Relaxed structures from a DFT study of these cases:
- a Ge dangling bond (backed by two Si and one Ge) with added OH near the interface of SiO2 on relaxed Si0.75Ge0.25(001)
- a Ge dangling bond (backed by two Si and one Ge) near the interface of SiO2 on relaxed Si0.75Ge0.25(001)

They can include metastable forms and reference structures, such as a clean host or a free molecule. Learned potentials proposed many of the starting structures, and made any amorphous part.

A periodic cell (Ge24H4O73Si112, charge +2), relaxed in HSE06:
213
Lattice="10.9898 0 0 0 10.9898 0 0.0872 0.6446 30.3031" pbc="T T T"
H 2.727 8.355 0.064
O 10.635 5.261 0.189
O 10.903 0.353 0.343
O 5.298 9.125 0.425
O 3.519 10.943 0.411
Ge 6.6 1.211 0.542
Ge 1.72 7.328 0.567
Si 4.684 4.716 0.724
Si 6.563 6.265 0.745
Si 0.948 1.521 0.826
Si 9.853 10.181 0.816
Si 9.498 4.37 0.921
Si 5.764 8.24 1.724
Si 2.733 0.406 1.805
Si 5.587 2.91 1.943
Si 2.868 5.709 1.904
Si 0.106 8.498 1.952
Si 8.19 0.216 2.059
Si 10.829 2.966 2.191
Si 8.198 5.669 2.283
Si 4.202 7.12 3.236
Si 1.535 9.838 3.247
Si 4.136 1.623 3.272
Si 1.439 4.342 3.27
Si 9.677 7.159 3.338
Si 6.931 9.676 3.277
Si 9.518 1.562 3.482
Si 6.916 4.161 3.476
Ge 5.492 0.124 4.601
Si 2.858 8.473 4.646
Ge 0.057 0.155 4.666
Si 2.793 2.985 4.661
Ge 0.046 5.703 4.672
Ge 5.494 5.663 4.677
Si 8.327 8.469 4.728
Si 8.272 2.919 4.887
Ge 6.859 1.498 6.128
Ge 1.422 1.605 6.066
Si 4.119 4.317 6.096
Si 9.675 4.331 6.126
Ge 1.453 7.112 6.06
Ge 6.935 7.059 6.075
Si 4.156 9.801 6.085
Si 9.672 9.807 6.112
Si 2.799 0.196 7.436
Si 5.537 8.451 7.446
Si 8.306 0.168 7.48
Si 5.49 2.945 7.454
Si 0.044 2.967 7.475
Si 2.788 5.698 7.458
Si 8.301 5.686 7.472
Si 0.043 8.452 7.467
Si 4.125 1.591 8.804
Si 9.646 1.59 8.809
Si 1.429 4.325 8.814
Si 6.921 4.29 8.788
Si 4.152 7.085 8.795
Si 9.643 7.086 8.809
Si 1.44 9.814 8.8
Si 6.933 9.791 8.81
Si 2.806 2.98 10.173
Si 8.294 2.959 10.167
Ge 5.516 5.666 10.161
Ge 11.002 5.682 10.18
Si 2.812 8.464 10.166
Si 8.293 8.452 10.177
Ge 0.042 11.184 10.184
Ge 5.522 11.187 10.155
Ge 1.446 1.628 11.59
Ge 6.904 1.613 11.581
Si 4.147 4.307 11.588
Si 9.63 4.298 11.57
Ge 1.427 7.091 11.568
Ge 6.905 7.081 11.572
Si 4.168 9.809 11.556
Si 9.647 9.793 11.558
Si 2.785 5.675 12.94
Si 8.281 5.671 12.918
Si 11.005 8.447 12.943
Si 2.862 11.207 12.918
Si 8.287 11.168 12.893
Si 5.524 2.999 12.994
Si 11.021 2.998 12.962
Si 5.492 8.453 12.954
Si 9.62 1.586 14.214
Si 6.97 9.758 14.246
Si 1.43 9.878 14.197
Si 4.176 1.589 14.34
Si 1.436 4.337 14.34
Si 6.877 4.423 14.335
Si 9.637 7.016 14.267
Si 4.087 7.085 14.296
Si 8.274 2.967 15.551
Si 2.635 8.428 15.628
Si 8.329 8.408 15.63
Ge 10.973 11.174 15.581
Si 2.785 2.951 15.704
Ge 5.732 11.217 15.667
Ge 0.091 5.771 15.755
Ge 5.476 5.825 15.76
Ge 4.129 9.816 16.806
Si 10.096 9.364 16.853
Si 1.225 1.636 16.952
Si 7.157 1.612 17.041
Ge 9.715 4.178 17.047
Si 0.844 7.707 17.008
Si 4.215 4.275 17.066
Si 6.905 7.24 17.098
O 0.067 2.759 17.665
O 8.376 0.995 17.957
O 7.641 6.122 18.02
O 6.232 8.343 18.145
O 1.855 0.758 18.214
Si 5.46 2.634 18.236
O 3.341 5.093 18.229
H 3.888 9.869 18.302
O 9.733 9.787 18.402
O 4.346 1.448 18.496
H 0.401 3.062 18.526
O 1.069 7.539 18.641
Si 8.727 5.361 18.934
Si 8.819 10.926 19.101
Si 2.926 1.453 19.253
O 2.285 2.932 19.308
O 0.915 5.034 19.299
Si 2.438 4.517 19.44
O 9.773 6.455 19.496
Si 6.431 9.006 19.639
O 7.441 10.257 19.611
O 5.922 3.105 19.708
Si 0.382 6.523 19.702
O 4.978 9.522 20.149
O 9.677 0.691 20.249
O 8.002 4.612 20.152
O 3.129 0.917 20.733
O 6.98 7.934 20.719
Si 6.566 4.143 20.755
O 3.004 4.844 20.889
O 5.54 5.378 20.884
O 3.775 7.33 20.884
O 0.787 6.824 21.213
Si 4.181 8.812 21.388
Si 4.115 5.86 21.461
Si 10.29 11.316 21.722
O 2.871 9.626 21.831
O 0.894 0.53 21.862
O 10.027 9.744 21.906
Si 2.463 11.188 22.032
O 6.794 3.386 22.136
Si 6.753 7.997 22.341
O 5.278 8.647 22.578
O 9.522 1.166 22.846
Si 0.44 6.616 22.785
O 6.893 6.521 22.937
O 7.845 8.931 23.036
O 4.032 5.843 23.053
O 10.12 7.482 23.087
O 10.928 5.132 23.17
Si 9.448 8.92 23.16
O 3.032 0.658 23.459
O 5.056 2.188 23.736
Si 6.393 3.061 23.672
O 1.75 6.989 23.653
Si 9.115 1.832 24.267
O 7.551 2.156 24.291
Si 3.09 6.328 24.29
O 9.957 3.17 24.446
O 6.222 4.47 24.449
Si 7.054 5.859 24.412
Si 10.05 4.761 24.49
Si 3.951 1.384 24.591
O 8.605 5.476 24.56
O 9.819 9.506 24.575
O 2.767 5.038 25.172
O 3.892 7.41 25.169
O 3.05 2.46 25.373
O 9.399 0.881 25.521
O 6.483 6.936 25.482
O 4.605 11.389 25.702
O 10.831 5.21 25.815
Si 10.048 10.441 25.833
O 0.656 10.569 26.017
Si 3.157 3.848 26.18
Si 5.134 7.519 26.213
O 5.231 9.059 26.692
O 4.597 4.058 26.875
Si 4.476 10.455 27.041
O 9.38 9.792 27.151
O 2.899 10.227 27.309
O 2.146 3.83 27.405
Si 10.57 5.118 27.399
Si 1.415 10.81 27.424
O 4.883 6.592 27.508
O 1.315 1.385 27.746
O 9.075 5.639 27.742
O 10.7 3.586 27.949
Si 5.139 5.071 28.011
O 6.703 4.698 28.146
O 0.669 6.114 28.081
Si 1.154 2.898 28.241
O 5.045 11.096 28.435
Si 10.04 9.504 28.595
O 0.608 9.984 28.553
Si 7.942 5.426 28.868
O 10.081 7.958 29.001
Si 0.308 6.96 29.416
O 4.432 4.933 29.461
O 7.367 6.803 29.54
H 7.413 2.401 29.626
O 9.23 10.301 29.736
O 1.535 2.967 29.8
O 8.562 4.484 30.049
Si 5.065 11.221 30.076

A periodic cell (Ge24H4O73Si112, charge +1, net moment 1 μB), relaxed in HSE06:
213
Lattice="10.9898 0 0 0 10.9898 0 0.0872 0.6446 30.3031" pbc="T T T"
H 2.722 8.348 0.054
O 10.614 5.271 0.177
O 10.904 0.368 0.329
O 5.29 9.124 0.426
O 3.512 10.945 0.403
Ge 6.595 1.213 0.545
Ge 1.714 7.324 0.562
Si 4.681 4.713 0.725
Si 6.56 6.264 0.743
Si 0.947 1.532 0.836
Si 9.855 10.191 0.796
Si 9.491 4.371 0.921
Si 5.76 8.237 1.725
Si 2.729 0.405 1.803
Si 5.582 2.91 1.946
Si 2.863 5.706 1.901
Si 0.099 8.502 1.94
Si 8.191 0.213 2.051
Si 10.821 2.97 2.197
Si 8.191 5.667 2.283
Si 4.197 7.116 3.234
Si 1.528 9.837 3.241
Si 4.131 1.621 3.271
Si 1.436 4.343 3.272
Si 9.672 7.16 3.331
Si 6.93 9.675 3.272
Si 9.511 1.559 3.481
Si 6.91 4.16 3.478
Ge 5.49 0.123 4.599
Si 2.849 8.47 4.641
Ge 0.051 0.151 4.664
Si 2.787 2.982 4.662
Ge 0.041 5.705 4.67
Ge 5.487 5.66 4.678
Si 8.323 8.466 4.725
Si 8.264 2.914 4.886
Ge 6.853 1.496 6.131
Ge 1.417 1.6 6.065
Si 4.113 4.312 6.097
Si 9.669 4.329 6.12
Ge 1.447 7.11 6.06
Ge 6.929 7.057 6.073
Si 4.148 9.799 6.075
Si 9.666 9.803 6.112
Si 2.794 0.189 7.433
Si 5.525 8.451 7.436
Si 8.299 0.163 7.48
Si 5.484 2.94 7.457
Si 0.036 2.963 7.468
Si 2.78 5.694 7.457
Si 8.296 5.679 7.468
Si 0.037 8.449 7.468
Si 4.118 1.582 8.805
Si 9.643 1.586 8.806
Si 1.421 4.316 8.809
Si 6.915 4.287 8.789
Si 4.146 7.086 8.789
Si 9.635 7.079 8.807
Si 1.435 9.81 8.801
Si 6.916 9.787 8.802
Si 2.795 2.97 10.168
Si 8.289 2.95 10.166
Ge 5.51 5.67 10.154
Ge 10.996 5.671 10.176
Si 8.271 8.444 10.162
Si 2.808 8.459 10.168
Ge 0.038 11.182 10.183
Ge 5.514 11.18 10.161
Si 9.621 9.788 11.532
Ge 1.446 1.617 11.598
Ge 6.9 1.609 11.584
Si 4.139 4.307 11.567
Si 9.625 4.289 11.571
Ge 1.421 7.077 11.563
Ge 6.894 7.081 11.575
Si 4.158 9.803 11.567
Si 2.786 5.662 12.934
Si 8.272 5.665 12.915
Si 10.976 8.444 12.9
Si 2.856 11.201 12.936
Si 8.277 11.152 12.894
Si 5.51 3.007 12.973
Si 11.016 2.989 12.966
Si 5.484 8.443 12.965
Si 9.614 1.573 14.218
Si 1.402 9.831 14.162
Si 4.213 1.588 14.335
Si 1.441 4.321 14.343
Si 6.866 4.421 14.331
Si 9.635 7.011 14.252
Si 4.064 7.078 14.304
Si 6.954 9.761 14.262
Si 8.257 2.953 15.549
Si 2.629 8.445 15.592
Si 8.324 8.396 15.62
Ge 10.988 11.152 15.564
Si 2.798 2.922 15.701
Ge 0.093 5.768 15.745
Ge 5.682 11.181 15.675
Ge 5.471 5.833 15.764
Si 10.094 9.355 16.834
Ge 3.858 10.041 16.766
Si 1.258 1.585 16.952
Si 7.124 1.582 17.016
Ge 9.736 4.145 17.03
Si 0.855 7.719 16.975
Si 4.213 4.267 17.055
Si 6.929 7.22 17.114
O 0.087 2.743 17.63
O 8.358 0.993 17.944
O 7.668 6.028 17.951
Si 5.449 2.624 18.229
O 3.345 5.09 18.224
O 6.383 8.285 18.24
O 1.785 0.789 18.311
H 3.943 9.741 18.252
O 9.729 9.787 18.383
O 4.323 1.466 18.543
H 0.401 3.019 18.507
O 1.068 7.554 18.618
Si 8.754 5.325 18.91
Si 8.834 10.938 19.081
Si 2.903 1.473 19.294
O 0.919 5.055 19.295
O 2.278 2.956 19.36
Si 2.44 4.538 19.439
O 9.768 6.457 19.468
O 5.943 3.117 19.69
Si 0.377 6.543 19.673
Si 6.498 9.012 19.683
O 7.481 10.286 19.665
O 9.72 0.707 20.216
O 8.026 4.616 20.159
O 5.037 9.53 20.179
Si 6.581 4.149 20.737
O 3.115 0.949 20.782
O 7.048 7.98 20.808
O 3.008 4.886 20.886
O 5.561 5.389 20.879
O 3.813 7.353 20.907
O 0.773 6.845 21.193
Si 4.222 8.833 21.403
Si 4.14 5.874 21.457
Si 10.279 11.306 21.697
O 2.901 9.631 21.844
O 0.881 0.469 21.901
O 9.943 9.745 21.874
O 6.783 3.394 22.129
Si 2.461 11.18 22.054
Si 6.767 8.024 22.411
O 5.291 8.677 22.625
O 9.516 1.179 22.814
Si 0.444 6.621 22.762
O 6.875 6.529 22.972
O 4.053 5.837 23.055
O 10.13 7.49 23.085
O 10.927 5.14 23.163
O 7.852 8.919 23.178
Si 9.459 8.928 23.171
O 3.016 0.65 23.491
O 1.759 6.98 23.633
O 5.038 2.2 23.742
Si 6.385 3.059 23.66
Si 9.104 1.833 24.233
O 7.536 2.135 24.268
Si 3.098 6.321 24.276
O 9.932 3.18 24.423
Si 7.053 5.855 24.432
O 6.239 4.456 24.464
Si 10.048 4.768 24.48
O 9.95 9.538 24.541
Si 3.945 1.385 24.602
O 8.611 5.495 24.576
O 2.768 5.032 25.163
O 3.889 7.4 25.175
O 3.046 2.454 25.398
O 9.396 0.886 25.491
O 6.479 6.914 25.519
O 4.616 11.394 25.711
O 10.836 5.191 25.812
Si 10.092 10.472 25.812
O 0.689 10.65 26.031
Si 3.158 3.854 26.181
Si 5.126 7.512 26.224
O 5.234 9.055 26.695
O 4.601 4.066 26.87
Si 4.489 10.456 27.045
O 9.415 9.802 27.117
O 2.914 10.225 27.323
O 2.156 3.853 27.417
Si 10.571 5.11 27.395
Si 1.442 10.835 27.445
O 4.863 6.598 27.527
O 9.076 5.628 27.741
O 1.374 1.401 27.804
O 10.712 3.581 27.954
Si 5.133 5.074 28.016
O 6.699 4.706 28.145
O 0.665 6.112 28.076
Si 1.176 2.92 28.265
O 5.061 11.097 28.438
Si 10.053 9.515 28.572
O 0.62 9.993 28.55
Si 7.942 5.425 28.868
O 10.084 7.968 28.975
Si 0.301 6.964 29.407
O 4.429 4.919 29.463
O 7.372 6.804 29.539
H 7.398 2.399 29.62
O 9.238 10.316 29.708
O 1.539 3.009 29.827
O 8.556 4.479 30.048
Si 5.064 11.222 30.081

A periodic cell (Ge24H4O73Si112), relaxed in HSE06:
213
Lattice="10.9898 0 0 0 10.9898 0 0.0872 0.6446 30.3031" pbc="T T T"
H 2.718 8.34 0.051
O 10.603 5.276 0.16
O 10.907 0.36 0.334
O 5.287 9.117 0.441
O 3.512 10.941 0.408
Ge 6.6 1.204 0.553
Ge 1.711 7.316 0.56
Si 4.684 4.713 0.73
Si 0.949 1.527 0.833
Si 6.564 6.262 0.753
Si 9.858 10.185 0.808
Si 9.492 4.37 0.917
Si 5.763 8.231 1.74
Si 2.73 0.402 1.81
Si 5.585 2.905 1.947
Si 2.865 5.702 1.906
Si 0.102 8.494 1.945
Si 8.196 0.208 2.063
Si 10.826 2.969 2.191
Si 8.197 5.66 2.287
Si 4.201 7.109 3.243
Si 1.533 9.829 3.245
Si 4.138 1.614 3.275
Si 1.441 4.335 3.278
Si 9.678 7.151 3.338
Si 6.936 9.668 3.284
Si 9.521 1.556 3.486
Si 6.915 4.152 3.481
Ge 5.496 0.118 4.607
Si 2.853 8.464 4.648
Ge 0.059 0.143 4.67
Si 2.795 2.972 4.668
Ge 0.046 5.697 4.677
Ge 5.493 5.651 4.686
Si 8.33 8.456 4.734
Si 8.27 2.908 4.891
Ge 6.863 1.488 6.138
Ge 1.433 1.584 6.074
Si 4.122 4.3 6.105
Si 9.675 4.32 6.128
Ge 6.938 7.045 6.083
Ge 1.455 7.1 6.069
Si 4.154 9.79 6.083
Si 9.676 9.792 6.119
Si 5.533 8.441 7.44
Si 2.807 0.174 7.452
Si 0.047 2.948 7.467
Si 5.493 2.928 7.469
Si 2.788 5.681 7.464
Si 8.304 5.669 7.483
Si 0.046 8.438 7.478
Si 8.309 11.142 7.486
Si 4.136 1.568 8.824
Si 9.659 1.573 8.809
Si 1.429 4.295 8.81
Si 6.925 4.272 8.803
Si 4.156 7.074 8.791
Si 9.646 7.068 8.822
Si 1.445 9.792 8.819
Si 6.924 9.776 8.806
Si 8.313 2.936 10.173
Si 2.8 2.954 10.177
Ge 11.005 5.644 10.181
Ge 5.516 5.662 10.16
Si 2.817 8.432 10.182
Si 8.278 8.439 10.171
Ge 0.048 11.171 10.194
Ge 5.54 11.167 10.184
Si 9.626 9.783 11.543
Ge 1.452 1.604 11.614
Ge 6.951 1.589 11.603
Si 4.142 4.298 11.569
Si 9.638 4.271 11.593
Ge 1.437 7.029 11.574
Ge 6.908 7.066 11.579
Si 4.17 9.785 11.573
Si 5.545 3.009 12.939
Si 8.279 5.652 12.929
Si 10.971 8.399 12.87
Si 2.859 11.175 12.939
Si 0.04 2.974 12.997
Si 2.783 5.61 12.978
Si 5.5 8.425 12.968
Si 8.331 11.154 12.956
Si 1.377 9.776 14.122
Si 4.254 1.6 14.278
Si 9.662 1.59 14.313
Si 6.869 4.403 14.339
Si 9.653 6.992 14.262
Si 4.078 7.053 14.3
Si 6.969 9.744 14.271
Si 1.437 4.273 14.42
Si 8.268 2.996 15.6
Si 2.64 8.425 15.551
Si 8.343 8.383 15.628
Ge 0.089 11.143 15.605
Ge 5.669 11.171 15.634
Si 2.824 2.826 15.718
Ge 0.057 5.74 15.787
Ge 5.468 5.815 15.775
Ge 3.731 10.166 16.686
Si 1.998 0.848 16.825
Si 10.124 9.355 16.824
Si 7.093 1.573 16.989
Si 0.873 7.708 16.952
Ge 9.723 4.141 17.143
Si 4.194 4.233 17.051
Si 6.904 7.248 17.12
O 10.855 2.813 17.578
O 8.304 0.955 17.927
O 7.569 6.106 18.065
H 3.948 9.751 18.133
Si 5.462 2.641 18.24
O 3.271 5.043 18.187
O 6.334 8.374 18.182
O 9.733 9.786 18.372
O 1.845 0.698 18.491
H 0.219 2.905 18.466
O 1.097 7.582 18.604
O 4.329 1.533 18.669
Si 8.732 5.41 18.937
Si 8.834 10.935 19.062
O 0.863 5.101 19.31
Si 2.898 1.514 19.41
O 2.203 2.958 19.432
Si 2.363 4.535 19.422
O 9.752 6.571 19.452
O 6.082 3.166 19.641
Si 0.362 6.603 19.659
Si 6.468 9.043 19.65
O 7.499 10.275 19.694
O 9.715 0.705 20.208
O 5.015 9.574 20.162
O 8.058 4.741 20.253
Si 6.608 4.205 20.735
O 6.982 7.968 20.762
O 3.161 1.06 20.924
O 2.964 4.934 20.852
O 5.526 5.394 20.861
O 3.799 7.386 20.893
O 0.752 6.911 21.189
Si 4.107 5.895 21.422
Si 4.204 8.868 21.381
Si 10.28 11.318 21.682
O 2.887 9.666 21.839
O 0.878 0.5 21.924
O 9.972 9.751 21.879
O 6.758 3.422 22.127
Si 2.457 11.21 22.102
Si 6.737 8.032 22.365
O 5.273 8.701 22.607
Si 0.435 6.654 22.748
O 9.496 1.172 22.806
O 4.03 5.849 23.028
O 6.846 6.545 22.956
O 10.923 5.168 23.145
O 10.127 7.512 23.122
O 7.836 8.926 23.113
Si 9.44 8.944 23.158
O 2.992 0.615 23.571
Si 6.367 3.075 23.649
O 1.749 6.998 23.634
O 5.02 2.21 23.747
Si 9.089 1.85 24.212
O 7.519 2.147 24.257
Si 3.09 6.331 24.256
O 9.912 3.202 24.381
Si 7.037 5.87 24.411
O 6.225 4.47 24.465
Si 10.034 4.789 24.45
Si 3.944 1.393 24.625
O 8.597 5.515 24.554
O 9.86 9.564 24.551
O 2.766 5.043 25.154
O 3.885 7.402 25.165
O 3.043 2.464 25.418
O 9.399 0.931 25.492
O 6.475 6.927 25.51
O 4.642 11.426 25.74
O 10.816 5.192 25.797
Si 10.061 10.499 25.808
O 0.665 10.638 26.015
Si 3.151 3.872 26.181
Si 5.12 7.519 26.212
O 5.222 9.062 26.689
O 4.593 4.082 26.875
Si 4.487 10.464 27.049
O 9.393 9.844 27.128
O 2.905 10.246 27.304
O 2.147 3.871 27.417
Si 10.56 5.117 27.38
Si 1.428 10.844 27.421
O 4.864 6.612 27.524
O 9.067 5.635 27.738
O 1.352 1.412 27.77
O 10.704 3.591 27.949
Si 5.129 5.089 28.016
O 6.693 4.712 28.149
O 0.655 6.121 28.058
Si 1.167 2.926 28.252
O 0.616 10.008 28.54
O 5.055 11.083 28.453
Si 10.048 9.532 28.57
Si 7.939 5.427 28.87
O 10.085 7.981 28.957
Si 0.295 6.97 29.393
O 4.425 4.936 29.465
O 7.374 6.806 29.546
H 7.4 2.385 29.625
O 9.238 10.315 29.72
O 1.535 2.994 29.814
O 8.553 4.477 30.046
Si 5.064 11.214 30.094
